Computed values

r²SCAN gives monoclinic Cu2HgSnS3Te [Cm, monoclinic] a ρ of 5.949 g/cc, an average nearest-neighbour interatomic distance of 2.397 Å, a unit cell dimension a of 8.133 Å, a cell length b of 8.128 Å, a cell length c of 6.917 Å and a lattice parameter β (conventional cell) of 125.1 °.
r²SCAN predicts that SrNiSeO6 [P312] has a ρ of 4.835 g/cc, an average nearest-neighbour interatomic distance of 1.882 Å, a unit cell dimension a of 4.838 Å, a cell length c of 5.443 Å and an average Se-site bond length (6 nearest neighbors) of 1.797 Å.
r²SCAN gives tetragonal RbCsMgCl4 [I4mm, tetragonal] a ρ of 3.008 g/cc, an average nearest-neighbour interatomic distance of 2.768 Å, a unit cell dimension a of 5.052 Å, a cell length c of 16.64 Å and an average Cs-site bond length (9 nearest neighbors) of 3.533 Å.
GGA-PBEsol predicts that tetragonal MnMo3Co4 [I4/mmm, tetragonal] has a ρ of 10.03 g/cc, an average nearest-neighbour interatomic distance of 2.567 Å, a unit cell dimension a of 5.142 Å, a cell length c of 7.246 Å, a mean interatomic distance between molybdenum and its 12 nearest neighbouring atoms of 2.568 Å and a mean interatomic distance between manganese and its 12 nearest neighbouring atoms of 2.568 Å.
r²SCAN predicts that hexagonal La2PdCuGe2 [P-6m2, hexagonal] has a ρ of 7.234 g/cc, an average nearest-neighbour interatomic distance of 2.747 Å, a unit cell dimension a of 4.313 Å, a cell length c of 8.452 Å and an average Pd-site bond length (3 nearest neighbors) of 2.490 Å.
In experiments on In2Se (phase not stated), the density is 6.17 g/cm³. r²SCAN gives orthorhombic In2Se (diindium selenide) [Cmcm, orthorhombic] a ρ of 6.372 g/cc, an average nearest-neighbour interatomic distance of 2.885 Å, a unit cell dimension a of 4.116 Å, a cell length b of 12.82 Å, a cell length c of 6.095 Å and an average Se-site bond length (6 nearest neighbors) of 2.945 Å.
GGA-PBEsol gives cubic Na2AgSn [F-43m, cubic] a ρ of 5.212 g/cc, an average nearest-neighbour interatomic distance of 3.044 Å, a unit cell dimension a of 7.030 Å and an average Na-site bond length (8 nearest neighbors) of 3.044 Å.
r²SCAN gives tetragonal In2BPSb2 [I-4m2, tetragonal] a ρ of 5.492 g/cc, an average nearest-neighbour interatomic distance of 2.474 Å, a unit cell dimension a of 4.119 Å, a cell length c of 18.36 Å and an average B-site bond length (4 nearest neighbors) of 2.402 Å.
HSE06 predicts that orthorhombic BaLaAgS2Se [Cmcm, orthorhombic] has a ρ of 5.233 g/cc, an average nearest-neighbour interatomic distance of 2.732 Å, a unit cell dimension a of 4.269 Å, a cell length b of 14.09 Å, a cell length c of 11.12 Å and an average Ag-site bond length (4 nearest neighbors) of 2.594 Å.
r²SCAN predicts that Pb2ZnSn3Se6 [C2/m] has a ρ of 6.627 g/cc, an average nearest-neighbour interatomic distance of 2.757 Å, a unit cell dimension a of 18.61 Å, a cell length b of 4.289 Å, a cell length c of 8.559 Å and a lattice parameter β (conventional cell) of 106.1 °.
As measured, KTaO3 (cubic, Pm-3m) has a density of 7.015 g/cm³ (single crystal). GGA-PBEsol gives rhombohedral KTaO3 (potassium tantalum oxide) [R-3, rhombohedral] a ρ of 5.906 g/cc, an average nearest-neighbour interatomic distance of 2.074 Å, a unit cell dimension a of 5.431 Å, a cell length c of 17.70 Å and a smallest separation between any tantalum atom and another atom of 1.936 Å.
HSE06 gives monoclinic In2GaAlN4 [Pm, monoclinic] a ρ of 6.053 g/cc, an average nearest-neighbour interatomic distance of 1.961 Å, a unit cell dimension a of 5.758 Å, a cell length b of 3.325 Å, a cell length c of 5.805 Å and a lattice parameter β (conventional cell) of 109.3 °.